First-principles data

Ir7Co (space group Fm-3m), Pd substituting for Co, 1 in 4 by r2SCAN meta-GGA (remark: doubtful) -> cell spin magnetic moment 11.56 Bohr magnetons
Sr2ScNbO6 (space group C2/m), N substituting for O (5-fold site), 1 in 24 by r2SCAN+D3(BJ) -> cell spin magnetic moment 1 Bohr magnetons, maximum atom-resolved spin moment 0.664 Bohr magnetons
Ti3PbO7 (space group P21/m), point defect In_Pb, on 1 of 4 sublattice sites by r2SCAN meta-GGA (remark: doubtful) -> cell spin magnetic moment 1 Bohr magnetons
Y2MnNiO6 (space group C2/m), neutral Mn-on-Y antisite, 40-atom cell by r2SCAN+rVV10 -> cell spin magnetic moment 24 Bohr magnetons, maximum atom-resolved spin moment 3.473 Bohr magnetons
Zn3CdMg4O8 (space group P3m1), point defect Fe_Zn (site 2 of 3), on 1 of 12 sublattice sites by r2SCAN+rVV10 (remark: doubtful: the moment doesn't fit the electron count, so bands are partly filled on this k-mesh) -> cell spin magnetic moment 4.251 Bohr magnetons, maximum atom-resolved spin moment 3.617 Bohr magnetons
GaIn6P3As4 (space group R3m), point defect Ge_In (site 3 of 6), x_Ge = 5.56% by r2SCAN+D3(BJ) (remark: doubtful) -> cell spin magnetic moment 0.378 Bohr magnetons, maximum atom-resolved spin moment 0.055 Bohr magnetons
W2La2O9 (space group P-1), point defect Ba_W (5-fold site), on 1 of 4 sublattice sites by r2SCAN meta-GGA -> cell spin magnetic moment 4 Bohr magnetons, maximum atom-resolved spin moment 0.841 Bohr magnetons
Cd5ZnS6 (space group R3), neutral Cd vacancy (site 3 of 3), 24-atom cell by DFT (PBEsol) (remark: doubtful: the moment doesn't fit the electron count, so bands are partly filled on this k-mesh) -> cell spin magnetic moment 0.504 Bohr magnetons, maximum atom-resolved spin moment 0.068 Bohr magnetons
NiCo2Rb2S4 (space group Fmmm), point defect Fe_Ni, on 1 of 4 sublattice sites by DFT (PBEsol) -> cell spin magnetic moment 10 Bohr magnetons, maximum atom-resolved spin moment 2.050 Bohr magnetons
scheelite-type zirconium germanate, point defect W_Zr, on 1 of 4 sublattice sites by r2SCAN meta-GGA (remark: doubtful: the run may have ended in a false, metastable or unconverged electronic or spin state) -> cell spin magnetic moment 2 Bohr magnetons, maximum atom-resolved spin moment 1.211 Bohr magnetons
FeSi2 (iron disilicide) (space group Cmce), point defect Cl_Si (site 1 of 2), on 1 of 16 sublattice sites by DFT (PBEsol) -> cell spin magnetic moment 0.995 Bohr magnetons, maximum atom-resolved spin moment 0.395 Bohr magnetons
CdMgS2 (space group P3m1), point defect Mn_Cd (site 2 of 3), on 1 of 9 sublattice sites by r2SCAN+rVV10 -> cell spin magnetic moment 5 Bohr magnetons, maximum atom-resolved spin moment 4.349 Bohr magnetons
breyite (CaSiO3) (space group P-1), Zr substituting for Ca (site 2 of 3), 1 in 6 by DFT (PBEsol) (remark: doubtful: the moment doesn't fit the electron count, so bands are partly filled on this k-mesh) -> cell spin magnetic moment 1.888 Bohr magnetons, maximum atom-resolved spin moment 1.111 Bohr magnetons
Pb3O4 (space group P42/mbc), Cu substituting for Pb (3-fold site), 1 in 12 by r2SCAN meta-GGA -> cell spin magnetic moment 1 Bohr magnetons, maximum atom-resolved spin moment 0.637 Bohr magnetons
MoBiF6 (space group R-3), Sb substituting for Bi, 1 in 4 by PBEsol+SOC -> cell spin magnetic moment 11.93 Bohr magnetons, maximum atom-resolved spin moment 2.503 Bohr magnetons, maximum absolute local orbital moment 0.112 Bohr magnetons
Zn3Cd2SSe4 (space group R3m), neutral point defect V_Cd (next to 4 Se), 30-atom supercell by DFT-LDA (remark: doubtful) -> cell spin magnetic moment 0.398 Bohr magnetons, maximum atom-resolved spin moment 0.101 Bohr magnetons